Computed values

crystal & symmetry & case & theory & remark & E_form [eV per atom] & experiment \\
\hline
Ga2SeS & P-6m2 & - & r2SCAN+D3(BJ) & doubtful: it includes the strain energy of another functional's geometry & -0.7 & - \\
trigonal Cd3Mg3SSe5 & #156 & - & PBE+D3 & - & -1.0 & - \\
rhombohedral ordered ZnS0.6Se0.4 & #160 & - & r2SCAN meta-GGA & - & -0.9 & - \\
monoclinic MoReC2Se2 & #10 & - & r2SCAN+rVV10 & doubtful: it includes the strain energy of another functional's geometry & 0.6 & - \\
tetragonal Ba2TiPbO6 & #123 & - & DFT (PBE) & - & -2.3 & - \\
L12 Fe3Pt & - & - & r2SCAN meta-GGA & doubtful: it includes the strain energy of another functional's geometry & -0.1 & - \\
Ag2AlInTe4 & I-4 & - & PET-OMat-S (machine-learned potential) & - & -0.3 & - \\
GeHfO3 & Amm2 & - & DFT (PBEsol) & - & -2.5 & - \\
TiBiRu2O6 & R3 & - & rSCAN & doubtful: it includes the strain energy of another functional's geometry & -1.5 & - \\
cubic Ta4GeC3 & #215 & - & DFT-LDA & - & 0.2 & - \\
monoclinic Pb3Ge7C2 & #8 & - & PET-OMAD-S (machine-learned potential) & - & 0.5 & - \\
hexagonal nickel monosilicide & #194 & initial structure: NiAs type & DFT (PBE) & - & -0.4 & NiSi (Pnma): formation enthalpy = -20.6 kcal/mol (298 K) \\
cubic WAl2 & #225 & - & DFT (PBE) & - & 0.7 & - \\
rhombohedral ZnSiS3 & #161 & - & RPBE & doubtful: it includes the strain energy of another functional's geometry & -0.3 & - \\
trigonal Mn5Pd & #164 & - & DFT (PBEsol) & - & 0.0 & - \\
orthorhombic AgCoSnO4 & #74 & - & PBE+U & - & -1.4 & - \\
BiTaSe4 & Cmmm & - & DFT (PBEsol) & - & -0.3 & - \\
cubic CoZnMn4O8 & #216 & - & PBE+U & - & -1.8 & - \\
tetragonal SrMgO2 & #123 & - & r2SCAN meta-GGA & - & -2.6 & - \\
hexagonal In2GaAlS6 & #187 & - & SCAN & doubtful: it includes the strain energy of another functional's geometry & -0.8 & - \\
orthorhombic Y2Ni3P5 & #72 & - & DFT (PBE) & - & -0.8 & - \\
Pd4GeSi3 & Pm & - & DFT-LDA & doubtful: it includes the strain energy of another functional's geometry & -0.6 & - \\
Hg4SSe3 & Pm & - & DFT (PBE) & doubtful: it includes the strain energy of another functional's geometry & -0.2 & - \\
Sc2AlBi3 & P-6m2 & - & DFT (PBE) & - & -0.3 & - \\
InGaPAs & Cm & - & DFT-LDA & - & -0.3 & - \\
Ag2S & P212121 & - & DFT (PBEsol) & - & 0.0 & Ag2S (α): formation enthalpy = -32.59 kJ/mol (298.15 K) \\
tetragonal SrPbSn2O6 & #121 & - & r2SCAN meta-GGA & - & -2.1 & - \\
orthorhombic LiGaTaP3 & #40 & - & DFT (PBEsol) & - & -0.4 & - \\
rhombohedral ordered InP0.4As0.6 & #160 & - & PET-OMAD-S (machine-learned potential) & - & -0.2 & - \\
cubic Cs3Sr & #221 & - & optB88-vdW & - & 0.1 & - \\
Ca3Hf3Pb2C2 & P-4m2 & - & SCAN & doubtful: it includes the strain energy of another functional's geometry & -0.4 & - \\
tetragonal GeSb2Se2Te2 & #119 & - & r2SCAN meta-GGA & - & 0.0 & - \\